Calculated properties

Q: What does r²SCAN+rVV10 give for cesium indium sulfide (CsIn₇S₉) (space group Pmmn, No. 59) (absolute temperature 600 K)?
A: The frequency below which heat is carried (50%) is 40 cm-1 and the frequency below which heat is carried (90%) is 131 cm-1.

Q: What does r²SCAN+rVV10 give for Ca3Bi2 (space group P-3m1) (at 300 K)?
A: The cubic forces at classical thermal displacements percent of harmonic is 20, the four phonon percent of heat carrying phonons scattering is 12 and the tunnelling percent of conductivity is 6.

Task: estimate the r²SCAN result for sodium gadolinium titanium oxide (NaGdTiO₄) (space group P4/nmm, No. 129) (remark: without LO-TO splitting).
Answer: top optical phonon 899 cm⁻¹

Task: estimate the r²SCAN result for strontium calcium platinum oxide (Sr₂CaPtO₆) (space group P2₁/c, No. 14) (absolute temperature 300 K).
Answer: lattice thermal conductivity within one 100 nm grain (a) 1.8 W/(m K), lattice thermal conductivity within one 100 nm grain (b) 1.8 W/(m K) and lattice thermal conductivity within one 100 nm grain (c) 2.0 W/(m K)

Q: What does r²SCAN give for magnesium zinc oxide (Mg₃ZnO₄) (space group P4̄3m, No. 215) (remark: signs depend on the cell's orientation)?
A: The electrons' part of the Pockels coefficient (r41) is 0.70 pm/V.

Task: estimate the r²SCAN result for La3AgGeS7 (space group P63).
Answer: isochoric specific heat at 298 K 0.336 J/(g K)

Q: What does r²SCAN+SOC give for holes in Ge2SiO6 (space group C2/c)?
A: The highest power factor over relaxation time (300 K) is 17 ×10¹⁰ W/(m K² s), the highest power factor over relaxation time (600 K) is 20 ×10¹⁰ W/(m K² s) and the highest power factor over relaxation time (900 K) is 21 ×10¹⁰ W/(m K² s).

Task: estimate the r²SCAN+U+rVV10 result for aluminum vanadium chloride (Al₂VCl₈) (space group C2/c, No. 15).
Answer: mean on site force constant (Al) 261 N/m, mean on site force constant (V) 146 N/m and mean on site force constant (Cl) 104 N/m